{"formula": "orthorhombic ordered Hf₀.₅Ti₀.₅WSi₂", "sg": "#25", "xc": "r²SCAN", "near-Fermi-level density of states (DOS, window half-width ≈ 0.2 eV) [states/eV per atom]": 0.429}
{"formula": "orthorhombic Pd", "sg": "#63", "xc": "GGA-PBE", "near-Fermi-level density of states (DOS, window half-width ≈ 0.2 eV) [states/eV per atom]": 1.566, "Fermi velocity averaged over the Fermi surface [10⁵ m/s]": 3.280}